First-principles data

NbTa3C4 [Cmmm]; G₀W₀@r2SCAN; G0W0 quasiparticle lifetime of electrons 2 eV above the Fermi level: 9.3 fs; G0W0 electron inelastic scattering length at 2 eV: 6.4 nm; G0W0 electron inelastic scattering length at 5 eV: 1.7 nm; τ_h at 2 eV (G₀W₀): 13.0 fs; G0W0 hole inelastic mean free path at 2 eV: 9.1 nm
Bi2SnGa2 [I4/mmm]; G₀W₀@r2SCAN; G0W0 quasiparticle lifetime of electrons 2 eV above the Fermi level: 9.7 fs; G0W0 electron inelastic scattering length at 2 eV: 9.6 nm; G0W0 electron inelastic scattering length at 5 eV: 1.7 nm; τ_h at 2 eV (G₀W₀): 6.8 fs; G0W0 hole inelastic mean free path at 2 eV: 6.7 nm
PdSnAs [P21/c]; G₀W₀@r2SCAN; G0W0 quasiparticle lifetime of electrons 2 eV above the Fermi level: 10.9 fs; G0W0 electron inelastic scattering length at 2 eV: 5.5 nm; G0W0 electron inelastic scattering length at 5 eV: 1.3 nm; τ_h at 2 eV (G₀W₀): 8.6 fs; G0W0 hole inelastic mean free path at 2 eV: 3.2 nm
rock-salt hafnium nitride [Fm-3m]; G₀W₀@r2SCAN; G0W0 quasiparticle lifetime of electrons 2 eV above the Fermi level: 8.5 fs; G0W0 electron inelastic scattering length at 2 eV: 9.1 nm; G0W0 electron inelastic scattering length at 5 eV: 1.4 nm; τ_h at 2 eV (G₀W₀): 6.7 fs; G0W0 hole inelastic mean free path at 2 eV: 6.8 nm
Ni3Si4 [R-3m]; G₀W₀@r2SCAN; G0W0 quasiparticle lifetime of electrons 2 eV above the Fermi level: 14.3 fs; G0W0 electron inelastic scattering length at 2 eV: 11.9 nm; G0W0 electron inelastic scattering length at 5 eV: 2.5 nm; τ_h at 2 eV (G₀W₀): 8.7 fs; G0W0 hole inelastic mean free path at 2 eV: 1.5 nm
As3Se4 [C2/m]; G₀W₀@r2SCAN; G0W0 quasiparticle lifetime of electrons 2 eV above the Fermi level: 5.9 fs; G0W0 electron inelastic scattering length at 2 eV: 3.3 nm; G0W0 electron inelastic scattering length at 5 eV: 1.4 nm; τ_h at 2 eV (G₀W₀): 12.3 fs; G0W0 hole inelastic mean free path at 2 eV: 5.5 nm
Pt2Ge3 [Pnma]; G₀W₀@r2SCAN; G0W0 quasiparticle lifetime of electrons 2 eV above the Fermi level: 12.8 fs; G0W0 electron inelastic scattering length at 2 eV: 6.1 nm; G0W0 electron inelastic scattering length at 5 eV: 1.5 nm; τ_h at 2 eV (G₀W₀): 9.7 fs; G0W0 hole inelastic mean free path at 2 eV: 3.0 nm
beta-AuTi3; G₀W₀@r2SCAN; G0W0 quasiparticle lifetime of electrons 2 eV above the Fermi level: 3.42 fs; G0W0 electron inelastic scattering length at 2 eV: 0.8 nm; G0W0 electron inelastic scattering length at 5 eV: 0.4 nm; τ_h at 2 eV (G₀W₀): 2.1 fs; G0W0 hole inelastic mean free path at 2 eV: 0.8 nm
Th4B2C5 [C2/m]; G₀W₀@r2SCAN; G0W0 quasiparticle lifetime of electrons 2 eV above the Fermi level: 7.1 fs; G0W0 electron inelastic scattering length at 2 eV: 1.9 nm; G0W0 electron inelastic scattering length at 5 eV: 0.4 nm; τ_h at 2 eV (G₀W₀): 4.1 fs; G0W0 hole inelastic mean free path at 2 eV: 0.9 nm
Pb3Au [Pm-3m]; G₀W₀@r2SCAN; G0W0 quasiparticle lifetime of electrons 2 eV above the Fermi level: 9.9 fs; G0W0 electron inelastic scattering length at 2 eV: 9.2 nm; G0W0 electron inelastic scattering length at 5 eV: 1.95 nm; τ_h at 2 eV (G₀W₀): 10.7 fs; G0W0 hole inelastic mean free path at 2 eV: 9.7 nm
Zn3NbZr4 [P4/mmm], start: r²SCAN; G₀W₀@r2SCAN; G0W0 quasiparticle lifetime of electrons 2 eV above the Fermi level: 5.4 fs; G0W0 electron inelastic scattering length at 2 eV: 1.8 nm; τ_h at 2 eV (G₀W₀): 2.5 fs; G0W0 hole inelastic mean free path at 2 eV: 0.8 nm; G0W0 electron inelastic scattering length at 5 eV: 0.4 nm
Hf3SiC [Cmcm]; G₀W₀@r2SCAN; G0W0 quasiparticle lifetime of electrons 2 eV above the Fermi level: 7.1 fs; G0W0 electron inelastic scattering length at 2 eV: 2.7 nm; G0W0 electron inelastic scattering length at 5 eV: 0.7 nm; τ_h at 2 eV (G₀W₀): 7.1 fs; G0W0 hole inelastic mean free path at 2 eV: 1.7 nm
Al3Ni4Ta [R-3m]; G₀W₀@r2SCAN; G0W0 quasiparticle lifetime of electrons 2 eV above the Fermi level: 5.9 fs; G0W0 electron inelastic scattering length at 2 eV: 2.5 nm; G0W0 electron inelastic scattering length at 5 eV: 1.5 nm; τ_h at 2 eV (G₀W₀): 5.3 fs; G0W0 hole inelastic mean free path at 2 eV: 0.6 nm
BaPd2Ga [Pmmn]; G₀W₀@r2SCAN; G0W0 quasiparticle lifetime of electrons 2 eV above the Fermi level: 6.0 fs; G0W0 electron inelastic scattering length at 2 eV: 2.9 nm; G0W0 electron inelastic scattering length at 5 eV: 0.8 nm; τ_h at 2 eV (G₀W₀): 12.5 fs; G0W0 hole inelastic mean free path at 2 eV: 1.8 nm
1T-TiTe2 [P-3m1]; G₀W₀@r2SCAN; G0W0 quasiparticle lifetime of electrons 2 eV above the Fermi level: 3.18 fs; G0W0 electron inelastic scattering length at 2 eV: 0.8 nm; G0W0 electron inelastic scattering length at 5 eV: 1.6 nm; τ_h at 2 eV (G₀W₀): 6.6 fs; G0W0 hole inelastic mean free path at 2 eV: 2.7 nm
NiRu3 [P63/mmc]; G₀W₀@r2SCAN; G0W0 quasiparticle lifetime of electrons 2 eV above the Fermi level: 3.7 fs; G0W0 electron inelastic scattering length at 2 eV: 2.07 nm; G0W0 electron inelastic scattering length at 5 eV: 1.8 nm; τ_h at 2 eV (G₀W₀): 5.4 fs; G0W0 hole inelastic mean free path at 2 eV: 1.4 nm